crystal & functional & E − E$_{start}$ [eV] \\
\hline
Si: silicon with 3 B added and 4 Si removed, in charge state −2, structure c2391c & PBEsol & -0.53 \\